Calculations on LaAsP4 (P2_1/m, no. 11) with r2SCAN yield an electron-phonon coupling λ with 0.1 electrons per atom in r2SCAN of 0.37, a logarithmic mean energy of the phonons that couple with 0.1 electrons per atom in r2SCAN of 19.0 meV, a superconducting temperature by anisotropic theory with 0.1 electrons per atom in r2SCAN of 0.5 K and a superconducting temperature with 0.1 electrons per atom in r2SCAN of 0.5 K.
With Boltzmann equation in r2SCAN, with Cd's mass set to 65.4, we obtain for CdInPS (R3m, no. 160) (temperature: 300, mass of: Cd, mass: 65.4) a mean lattice thermal conductivity at 300 K by the Boltzmann equation in r2SCAN, with one element's mass changed of 24.85 W/(m K), a lattice thermal conductivity in its best direction at 300 K by the Boltzmann equation in r2SCAN, with one element's mass changed of 25.70 W/(m K), a lattice thermal conductivity in its worst direction at 300 K by the Boltzmann equation in r2SCAN, with one element's mass changed of 23.13 W/(m K), a ratio of the best direction's lattice thermal conductivity to the worst's at 300 K by the Boltzmann equation in r2SCAN, with one element's mass changed of 1.11, a mean lattice thermal conductivity with one isotope of each element at 300 K by the Boltzmann equation in r2SCAN, with one element's mass changed of 25.36 W/(m K) and a mean width of the phonons, as a share of their frequency, at 300 K by the Boltzmann equation in r2SCAN, with one element's mass changed of 1.19 %.
With r2SCAN, we obtain for the (101) facet of PaSc3Os4 (P4/mmm, no. 123) a surface energy of 2.21 J/m².
Calculations on NH4Cu(HSeO3)2Cl (Pnma) with r2SCAN+U yield a highest vibration at Γ, without the longitudinal shift of 3410 cm⁻¹.
With r2SCAN, we obtain for SrLaGa3 (Cmcm, no. 63) a density of 5.42 g/cm³, an energy above competing phases of 11 meV/atom, a cohesive energy of 3.53 eV/atom and a states at Fermi level of 0.51 per eV per atom.
Calculations on BiNiO(AsO4) (P-1, no. 2) with r2SCAN+U, with HSE06's ε∞ yield a static permittivity of 12.7.
Calculations on Zn2Ge2AsP3 (C2, no. 5) with r2SCAN+rVV10 yield a density of 4.54 g/cm³, an energy above competing phases of 3 meV/atom and a cohesive energy of 3.41 eV/atom.
With a fit to the RPA's screening (on r2SCAN's bands), we obtain for spinel cadmium indium oxide an inverse range of the screening of 1.37 Å⁻¹.